Task: estimate the r2SCAN result for La3Ga4AmO12 (#6).
Answer: energy above hull 13 meV/atom, cohesive energy 5.86 eV/atom, density 7.99 g/cm³ and formation energy with spin-orbit coupling -2.891 eV/atom